When WGe2 [Pnma] is calculated with r²SCAN, the absorption of a small sphere in water (400 to 700 nm) is 4.6 μm²/μm³ and the absorption of a small sphere in water (700 to 1350 nm) is 1.9 μm²/μm³. When Sr₂Pt₆SiP [R3̄m] is calculated with r²SCAN, the states at the Fermi level per eV per atom of its element (Sr 4d) is 0.23, the states at the Fermi level per eV per atom of its element (Pt 5d) is 0.25, the states at the Fermi level per eV per atom of its element (Si 3p) is 0.36 and the states at the Fermi level per eV per atom of its element (P 3p) is 0.14. When KAcPdO₃ [C2/m] is calculated with r²SCAN, the electrons per atom (filled shells, Ac 5f) is 0.4, the band centre from the valence band top (filled shells, Ac 5f) is -2.48 eV, the electrons per atom (filled shells, O 2p) is 4.8 and the band centre from the valence band top (filled shells, O 2p) is -2.75 eV. When PtCu₄Au [Pmmm] is calculated with r²SCAN, the interband ε2 (0.5 eV) is 88, the interband ε2 (0.75 eV) is 59, the interband ε2 (1 eV) is 30, the interband ε2 (1.25 eV) is 21, the interband ε2 (1.5 eV) is 18 and the interband ε2 (2 eV) is 16. We ran r²SCAN on CoNi₅Al₆ [Cmmm] and found that its resistivity times mean free path along worst axis is 15.7 ×10⁻¹⁶ Ω m². We ran r2SCAN shifted to the HSE06 gap on KMoO2(PO4) [Fddd] and found that its refractive index at 589 nm (along a) is 1.78, its refractive index at 589 nm (along b) is 1.80 and its refractive index at 589 nm (along c) is 1.92. We ran r2SCAN+U on NiSb3(PO4)6 [R3] and found that its bulk over shear modulus is 1.50, its longitudinal sound speed is 6.03 km/s, its transverse sound speed is 3.59 km/s, its mean sound speed is 3.97 km/s, its Debye temperature is 504 K and its minimum lattice thermal conductivity is 1.3 W/(m K). We ran r²SCAN on V₁₂IrSi₃ [Pmmm] and found that its shear modulus is 105 GPa, its Young's modulus is 271 GPa, its Poisson ratio is 0.29, its density is 7.11 g/cm³, its hydrostatic bulk modulus is 218 GPa and its universal anisotropy index is 0.03. We ran r2SCAN+rVV10 on Ba₈Au₂O [C2/m] and found that its nearest neighbours (Ba–O) is 2.67 Å and its nearest neighbours (Ba–Au) is 3.17 Å. We ran r²SCAN on Y3Au4Ge2Si2 [Immm] and found that its volume is 19.4 Å³/atom. When Fr₂LiMnO₄ [Cmc2₁] is calculated with r2SCAN+U, the mean field temperature is 1.4 K, the Curie Weiss temperature is -0.50 K, the magnon bandwidth is 0.60 meV, the fastest magnon speed is 0.30 km/s and the slowest magnon speed is 0.02 km/s. We ran r²SCAN on Y₃Au₇Si₄ [C2/m] and found that its colour CIELAB (L*) is 79, its colour CIELAB (a*) is -1, its colour CIELAB (b*) is 2 and its colour CIELAB (C*) is 2. We ran r²SCAN on Nb₂NiRh₂ [C2/m] and found that its reflectance (450 nm) is 58 %, its reflectance (550 nm) is 61 %, its reflectance (633 nm) is 61 % and its reflectance (650 nm) is 61 %. When Rb₂PtHgH₆ [P3̄m1] is calculated with r2SCAN+rVV10 shifted to the HSE06 gap, the refractive index at 589 nm (across c) is 1.80 and the refractive index at 589 nm (along c) is 1.88. When Sc4Rh2PdIn [R-3m] is calculated with r²SCAN, the field gradient Vzz (Pd) is 1.95 ×10²¹ V/m², the field gradient's asymmetry (Pd) is 0.00, the quadrupole coupling size (Pd) is 31.1 MHz, the highest NQR line (Pd) is 9.33 MHz, the field gradient Vzz (In) is -0.51 ×10²¹ V/m² and the field gradient's asymmetry (In) is 0.00. When TaNb₁₄Sn [P4/mmm] is calculated with r²SCAN (remark: metallic, and in good metals electrons carry most of the heat), the bulk over shear modulus is 4.42, the longitudinal sound speed is 4.96 km/s, the transverse sound speed is 2.07 km/s, the mean sound speed is 2.34 km/s, the Debye temperature is 265 K and the minimum lattice thermal conductivity is 0.73 W/(m K).